crystal, symmetry, method, remark, net moment [μB per atom]
CuAlSiTe4, Pc, r2SCAN+rVV10, -, 0.00
pyrochlore Lu2Ti2O7, -, hybrid DFT (HSE06), -, 0.00
CaYAlO4, Pnma, DFT (r2SCAN), -, 0.00
Th3Ni3Sb4, I-43d, DFT (r2SCAN), -, 0.00
K4ZnO3, Cc, DFT (r2SCAN), -, 0.00
WTe5S4O30, P-1, r2SCAN+D4, -, 0.00
YIrAl2, Cmcm, DFT (r2SCAN), -, 0.00
Ca3GeO5, P4/ncc, r2SCAN+rVV10, -, 0.00
MgMn5O6, P21, r2SCANh, -, 0.00
CaAg3Zn2V2O12, Pn-3, DFT (r2SCAN), the magnetic order is undecided, 0.05
Pt6Cu5As, Immm, DFT (r2SCAN), -, 0.00
TlVO3, Pbcm, r2SCAN+rVV10, -, 0.00
Zr2Nb2Mn3Fe3Si2, P-6m2, DFT (r2SCAN), the magnetic order is undecided, 0.32
Hg8VMo7O32, P2, DFT (r2SCAN), the magnetic order is undecided, 0.02
Pd3GeSi2, P21/c, DFT (r2SCAN), -, 0.00
CsYZnTe3, Cmcm, HSE06+D3, -, 0.00
Cu2TiO3, P4/mmm, hybrid DFT (HSE06), -, 0.00
LaAsTe, Pnma, r2SCAN+rVV10, -, 0.00
Pd29Tl7, Pmm2, DFT (r2SCAN), the magnetic order is undecided, 0.02
CdSn4Se5, P3m1, r2SCAN+rVV10, -, 0.00
InSn3, P-4m2, DFT (PBEsol), -, 0.00
InCl, Pa-3, r2SCAN+rVV10, -, 0.00
Ba3Ge4Se, Pnma, DFT (r2SCAN), -, 0.00
Sc2Ti2C3, C2/m, DFT (r2SCAN), the magnetic order is undecided, 0.04
BaLa2NiO5, P-421m, r2SCAN+U, -, 0.00
Ni8Nb15MoO48, P1, r2SCAN+U, the magnetic order is undecided, 0.10
Cs2PdTe2, Pmmn, r2SCAN+rVV10, -, 0.00
Mn8Pt7Si, I4/mmm, DFT (r2SCAN), -, 0.00
SrCaBi6, Fm-3m, r2SCAN+rVV10, -, 0.00
Sr2MnFe3As4, P42/mcm, DFT (r2SCAN), -, 0.00
Sc3NiPd2, P4/mmm, DFT (r2SCAN), -, 0.00
Lu2BiScS6, C2/m, r2SCAN+rVV10, -, 0.00